Simulation summary

According to DD-PBE0 on HSE06 geometries, a Zn-on-Al substitution adjacent to a Mg-on-Al substitution in sapphire (Al2O3) (charge -1, spin 1/2, about C1 symmetry, nucleus: O with 3 Al at 1.83 to 1.96 Å and 1 Zn at 2.12 Å, 2.52 Å from the atom with the most spin) (remark: HSE06, which gave the structure, may spread the hole too far) has a Fermi contact hyperfine coupling a_iso of ¹⁷O of -9.54 MHz, an anisotropic ¹⁷O hyperfine coupling constant b (A∥ = a + 2b) of -11.1 MHz, a ¹⁷O CQ of 1.84 MHz and a net spin within the atom's Voronoi cell of 0.062 electrons. According to DD-PBE0 on HSE06 geometries, a Zn-on-Al substitution adjacent to a Ge-on-Al substitution in AlN (charge +1, spin 1/2, about C1 symmetry, nucleus: N with 3 Al at 1.85 to 1.89 Å and 1 Zn at 1.95 Å, 3.29 Å from the atom with the most spin) has a ¹⁴N isotropic hyperfine coupling constant of 2.41 MHz, an axial part b of the ¹⁴N hyperfine interaction (A∥ = a_iso + 2b) of 3.60 MHz, an e²Qq/h (¹⁴N) of 1.10 MHz and a net spin within the atom's Voronoi cell of 0.067 electrons. At the rev-vdW-DF2 level, gaseous Zr(C5H5)2(CH6B)Cl (CH6B has SMILES [BH3-]C) (from the crystal with space group P21/c, 8 formula units per primitive cell) shows a permanent dipole moment of 4.63 D, a d_avg(Zr–Cl) of 2.461 Å, a d_avg(Zr–C) of 2.527 Å and a d_avg(Zr–B) of 2.553 Å. At the optB88-vdW//rev-vdW-DF2 level, the HF(a) → F(a) + H(a) dissociation step on the Ir(100) facet (remark: not checked against measurements) shows a reaction energy at infinite separation of the adsorbed species of -0.47 eV. According to optB88-vdW//rev-vdW-DF2, the reaction Pt(MeCp)* → Pt(cyclo[C(CH2)CHCHCHCH])* + H* on Pt(111) (remark: the same calculation in rev-vdW-DF2 missed its lab check; the barrier may be too low, as DFT didn't follow the whole path) has an activation energy from the adsorbed reactant of 0.78 eV. According to r2SCAN, a Se-on-As substitution adjacent to a Be-on-Ga substitution in GaAs (charge 0) (remark: such values missed their lab check; one k-point can split like atoms by about 0.3 eV) has a mean initial-state As 3d binding energy shift of 3 atoms at 2.9 Å from the defect centre, relative to the pristine crystal of -0.26 eV and a mean initial-state As 3d binding energy shift of 2 atoms at 5.1 Å from the defect centre, relative to the pristine crystal of 0.10 eV. According to TASK on r2SCAN geometries, diamond-structure Ge (Fd-3m) in which Mg replaces 1.56% of the atoms (N_Mg = 6.8×10²⁰ cm⁻³) (periodic array of neutral dopants, at the undoped r2SCAN lattice, no spin-orbit coupling, conduction band edge taken at L) (remark: not checked against measurements) has a VBM position above EF in the charged, jellium-compensated undoped cell with the same hole count of 0.539 eV. According to r2SCAN+rVV10, the reaction P-O + CH3OH → P-OCH3 + H-O of one molecule with one P-O bond in Si32P4O74 model of phosphosilicate glass with one phosphorus atom per eight silicon atoms (at one 1.58 Å bond picked as typical, with the attacked P bonded to 4 O, and the leaving O to 2 P at an angle of 132° to the bond, in the product) (remark: the glass is a bond-switching model) has a distance of the departing oxygen atom from the attacked phosphorus atom of 3.55 Å, a P–O_mol distance at the attacked P of 1.56 Å, a distance between the O of the molecule and the transferred H of 3.72 Å and a distance of the transferred hydrogen atom from the leaving oxygen atom of 1.02 Å. According to r2SCAN+rVV10//rev-vdW-DF2, O3* → O2* + O*, Ru(10-15), 2.4 Me-amd nm⁻² precoverage (1.69 nm² cell, Me-amd: N,N'-dimethylacetamidinate) (remark: the same calculation in rev-vdW-DF2 missed its lab check on clean surfaces' barriers; an adsorbed state may be short-lived; it may split as it lands; no saddle, as the path falls straight to the products; a reactant or product has no intact minimum) has a height of the proposed path's energy maximum above the individually adsorbed products of 3.30 eV. At the PBEsol (partly with r2SCAN force constants) + T-matrix and Boltzmann transport level, a Fe-on-Si substitution in 3C-SiC (charge +2, 2 unpaired electrons, no free-carrier scattering, 1e20 defects/cm³) (remark: the same calculation in r2SCAN missed its lab check on dopants that give free carriers; leaves out scattering by the defect's spin or reorientation; from a small supercell, whose images affect the defect strongly) shows a mean phonon-defect scattering rate τ⁻¹ at 2 THz from the mass perturbation VM alone of 0.081 ns⁻¹, a mean phonon-defect scattering rate τ⁻¹ at 3 THz from the mass perturbation VM alone of 0.50 ns⁻¹, a mean phonon-defect scattering rate τ⁻¹ at 4 THz from the mass perturbation VM alone of 2.1 ns⁻¹, a mean phonon-defect scattering rate τ⁻¹ at 6 THz from the mass perturbation VM alone of 30 ns⁻¹, a mean phonon-defect scattering rate τ⁻¹ at 8 THz from the mass perturbation VM alone of 83 ns⁻¹ and a mean phonon-defect scattering rate τ⁻¹ at 12 THz from the mass perturbation VM alone of 37 ns⁻¹. At the r2SCAN+rVV10 level, the band of the Hf-N stretch of N bonded to two C and Hf (mixed with the torsion of CH3 bonded to C; one mode per cell) at the reacting site after the step O-H* + Hf(NEt2)4 → O-Hf(NEt2)3* + HNEt2 on low-cristobalite SiO2(101) (single-silanol coverage: 4.9 nm⁻²) (1.6 nm² cell) (remark: not checked against measurements; the product may have lower forms; less sure, as it couples to atoms that were held) shows an out-of-plane IR intensity per cell of 0.6 km/mol. According to r2SCAN+rVV10, single Cd atom on suspended single-layer GaS with one V_S in the top face (where it lands from above) has a Bader charge on the Cd atom of 0.04 e, a Cd magnetic moment (Hirshfeld) of 0.00 μB, a spin moment of the whole cell (N↑ − N↓) of 0.0 μB and a d_min(Cd–Ga) of 3.81 Å. At the DLPNO-CCSD(T)/CBS//B3LYP-D4 plus ωB97M-V/SMD solvation level, the cleavage of the Si-H bond of SiH2(GeH3)-H (a cluster model of SiGe) by F⁻ with NH4⁺ in aqueous solution (3 further explicit waters, etchant at 1 mol/L, its parts already together, associative path) (remark: this method missed its lab check) shows a ΔG(separated reactants → reactant complex) at 25 °C of 36.0 kJ/mol, a Gibbs free energy of the first transition state (Si-F bond formation) relative to the separated reactants at 25 °C of 77.2 kJ/mol, a ΔG(separated reactants → intermediate adduct) at 25 °C of 51.8 kJ/mol, a G_rel of the second TS (Si–H bond rupture with H transfer, 25 °C, zero at the isolated reactants) of 103.1 kJ/mol and a product-complex free energy at 25 °C, referenced to the free reactants of -14.6 kJ/mol. According to transition-state theory on RPBE with r2SCAN+rVV10's prefactor, a lone B ad-atom on Mo(211) (remark: the same calculation in r2SCAN+rVV10 missed its lab check on barriers; the saddle lies beneath the surface; the prefactor is assumed, and may be tenfold off) has a hopping rate per path in the second easiest direction at 25 °C of 3.4e-16 s⁻¹, a hopping rate per path in the second easiest direction at 100 °C of 1.7e-10 s⁻¹, a hopping rate per path in the second easiest direction at 250 °C of 0.00057 s⁻¹ and a hopping rate per path in the second easiest direction at 400 °C of 2.3 s⁻¹. At the r2SCAN with half a core hole level, an O atom (neighbours Ga at 1.90 Å (which has 4 O), Ga at 1.93 Å (4 O), Ga at 1.97 Å (4 O); 1.5 Å from the defect) at an O vacancy (charge +2; the missing O was bonded to 3 Ga; nearest metals Ga at 1.4 Å, Ga at 2.2 Å, Ga at 2.4 Å, Ga at 3.4 Å and Ga at 3.5 Å) in a-InGaO (In:Ga = 1:5) (remark: such values missed their lab check; a learned potential made the glass; the structure isn't a minimum in HSE06; includes a lasting rearrangement of the glass) shows an O K-edge NEXAFS onset shift referenced to the same atom without the defect of 0.87 eV and a centre-of-gravity shift of the O K-edge absorption spectrum with respect to the same atom in the defect-free cell of -0.07 eV. According to rev-vdW-DF2, an isolated Zn adatom on a 1T-PtSe2 monolayer (remark: the same calculation in r2SCAN+rVV10 missed its lab check on metal adatoms) has an Ead, free-atom reference (negative for exothermic adsorption) of -0.190 eV. At the optB88-vdW//rev-vdW-DF2 level, CH3OH* → CH2OH* + H* on Rh(111) already carrying 11.9 × 10¹⁴ F adatoms/cm² (1.01 nm² cell) (remark: the same calculation in rev-vdW-DF2 missed its lab check on clean surfaces' barriers; includes a transfer of charge that depends on the cell, and is probably overstated; the barrier may be too high, as the path starts above the reactants' lowest state; only an estimate, as no saddle converged) shows a reverse barrier referenced to the products adsorbed separately of 1.23 eV. According to RPBE//rev-vdW-DF2, W(CH3)6_ads + H_ads → W(CH3)5_ads + CH4_ads on the Si-terminated tetragonal WSi2(112) surface pre-covered by 7.2 hydrogen atoms per square nanometre (1.24 nm² cell) has a change in transition-state energy from the clean surface, with both energies relative to the gas of -0.09 eV. According to RPBE//rev-vdW-DF2, the reaction CoCl2* + Si* → CoCl* + SiCl* on Si-terminated CoSi2(111) precovered with 16.1 Si per nm² (1.12 nm² cell) (remark: this method puts whole depositions too far uphill; it may split as it lands) has a reaction energy at infinite separation of the adsorbed species of -0.24 eV. At the r2SCAN ΔSCF on r2SCAN+rVV10 geometries level, an F atom (bonded to Si of the surface) of reacted XeF2 (split into Xe (with no bond to the surface), F (on Ge) and F (on Si)) on Si0.5Ge0.5(100), with OH on each dimer's Si and H on its Ge, on alternate sides of the row (coverage 0.82 per nm²) (remark: its lab check passed, but had no case like this; one random arrangement of the alloy; other products may be lower) shows a BE(F 1s) relative to E_vac of the surface prior to adsorption (single-line experimental calibration) of 690.27 eV. According to r2SCAN, a Ga-on-P antisite in GaP (net spin 1 μB at charge -1 and 0 μB at charge -2) (remark: such values missed their lab check) has a ΔE_rel at q = -1, initial geometry q = -2 of 0.21 eV, a Huang–Rhys factor on the q = -1 potential energy surface, starting from the q = -2 structure of 10, an effective phonon energy ħΩ in charge state -1, along the -1/-2 configuration coordinate of 19 meV, a ΔE_rel at q = -2, initial geometry q = -1 of 0.25 eV, a Huang–Rhys factor on the q = -2 potential energy surface, starting from the q = -1 structure of 11 and an effective phonon energy ħΩ in charge state -2, along the -1/-2 configuration coordinate of 22 meV. According to HSE06 on r2SCAN geometries, a Zn atom (neighbours O at 1.86, 1.93, 1.97 and 2.11 Å; nearest metal Zn at 2.58 Å; 2.84 Å from the defect) at interstitial H (charge +1; as a hydroxyl; nearest metals Zn at 2.4 Å, Ga at 2.5 Å, Zn at 2.6 Å, Zn at 2.6 Å and Zn at 2.8 Å) in a-GaZnO (Ga:Zn = 1:5) (remark: such values missed their lab check; a learned potential made the glass; includes a lasting rearrangement of the glass; the sign means little, as η is near 1) has a C_Q(⁶⁷Zn) of 23.6 MHz and an asymmetry ηQ of the quadrupole coupling tensor of 0.90. According to HSE06, an As vacancy near the heterointerface of Al0.25Ga0.75As grown pseudomorphically on GaAs(001) (9.2 Å into the GaAs from interface 1, at a site bonded to 4 Ga) (remark: one site in one model; a metastable level; this method missed its lab check) has a defect transition level above the valence band of GaAs for charge +1 → 0, without lattice relaxation after the transition of 1.15 eV, a Franck-Condon relaxation energy in charge state 0 after the vertical transition from +1 of 0.40 eV, a defect transition level above the valence band of GaAs for charge 0 → +1, without lattice relaxation after the transition of 0.36 eV, a Franck-Condon relaxation energy in charge state +1 after the vertical transition from 0 of 0.39 eV and a mass-weighted distortion ΔQ (+1/0) of 6.5 amu^½ Å. At the DD-r2SCAN level, a La-on-Zr substitution in ordered Hf0.5Zr0.5O2 (Pc, No. 7) (net spin 2 μB at charge +1 and 1 μB at charge 0) (remark: the same atoms are lower as another defect; the host also self-traps holes; such values missed their lab check) shows a vertical photoionisation energy for hole release from charge state +1 of 2.29 eV. According to HSE06, a near-interface C dangling bond with three Si neighbours in SiO2 on the polar 4H-SiC surfaces (0.8 Å into the 4H-SiC from interface 2, the C face, (000-1), of 4H-SiC against SiO2, total charge 0, reaction: C• + H2S → C-SH + H) (remark: one path at one site in one model; the bonds that change differ from those named; not checked against measurements) has an energy of the initial state with respect to the neutral dangling bond plus free H2S of 0.56 eV and an ETS − E(DB⁰) − E(H2S, gas) of 2.72 eV. At the HSE06 level, an Al atom (bonded to 1 F at 1.67 Å and 3 N at 1.86 to 1.89 Å; bonded to the added F; 0.9 Å into the Al0.25Ga0.75N from the interface at the metal face (0001) of Al0.25Ga0.75N) at a Ga dangling bond (backed by three N) with added F (charge 0; at the interface at the metal face (0001) of Al0.25Ga0.75N) in a stack of SiO2/Al0.25Ga0.75N stack with interfaces on the polar Al0.25Ga0.75N faces (remark: one small model of the interface; the passivant doesn't stay bonded at the defect; the defect has rebonded away from its first site) shows an IAO-derived net atomic charge q(Al) in the ground state of 1.21 e. According to r2SCAN + T-matrix and Boltzmann transport, Ta on Al's site in zinc-blende AlP (F-43m) (charge +2, no free-carrier scattering, 1e20 defects/cm³, 300 K, relaxation-time approximation) (remark: this method missed its lab check on dopants that give free carriers; the defect's scattering is probably a little low) has a frequency below which phonons contribute 50% of κL of 3.8 THz and a phonon mean-free-path threshold below which 50% of heat conduction occurs of 53 nm. At the rev-vdW-DF2 level, AlCl3* → AlCl2* + Cl* over Al-terminated Al3Ti(110) in the presence of 3.6 N(CH3)2 per nm² (1.4 nm² cell) (remark: this method missed its lab check on clean surfaces' barriers; the barrier may be too high, as the path starts above the reactants' lowest state) shows an activation energy from the adsorbed reactant of 1.33 eV, a TS energy vs. gas-phase reactant of -0.40 eV and a change in transition-state energy from the clean surface, with both energies relative to the gas of 1.43 eV. According to PBEsol ΔSCF on r2SCAN+rVV10 geometries, a surface O atom (bonded to 2 H and 2 La; donating an H bond to F, donating an H bond to O; 0.1 Å above the adsorbate-free surface's top heavy atom) beside reacted HF (split into F (on La) and H (on O)) on hydroxylated hexagonal La2O3(0001), with 10.0 OH per nm² (coverage 0.83 per nm²) (remark: its lab check passed, but had no case like this; one of several forms of this termination; the surface is metastable, as it has a lower form; other products may be lower; a little less sure, as it converged slowly) has a BE(O 1s) relative to E_vac of the surface prior to adsorption (single-line experimental calibration) of 536.18 eV. According to r2SCAN on r2SCAN+rVV10 geometries, a surface Si atom (bonded to F and 2 Si, and to F of the adsorbate; 1.5 Å below the adsorbate-free surface's top heavy atom) beside reacted NF3 (split into N (on Si) and 3 × F (on Si)) on Si(100)-(2×1) with two F atoms per dimer, one at each end (coverage 0.85 per nm²) (remark: other products may be lower) has a ground-state q_Bader(Si) of 1.53 e and a Bader charge of Si with the core hole (hole charge included) of 0.91 e. According to PBEsol on rescaled r2SCAN geometries, a freestanding 0.89 nm thick membrane with (0001) surface orientation, made of Re (P63/mmc, No. 194) (4 atomic layers, 300 K, current along [1-100]) (remark: not checked against measurements) has a conductance per unit width in the ballistic limit of 13.2 G₀/nm, a ballistic electrical conductance divided by cross-section area of 1.15 ×10¹⁵ S/m², a specific ballistic conductance (G/A) divided by its bulk value of 0.992 and a σ/σ_bulk (same constant τ) of 1.23. At the binary-encounter-Bethe (BEB) theory on G0W0 levels//ωB97X-D3(BJ) level, gaseous MoCl3I (name: trichloroiodomolybdenum) (remark: not checked against measurements) shows a total electron impact ionisation cross-section at 10 eV of 0.162 Å², a total electron impact ionisation cross-section at 12 eV of 0.957 Å², a total electron impact ionisation cross-section at 15 eV of 3.97 Å², a total electron impact ionisation cross-section at 20 eV of 9.16 Å², a total electron impact ionisation cross-section at 30 eV of 15.5 Å² and a total electron impact ionisation cross-section at 50 eV of 19.9 Å².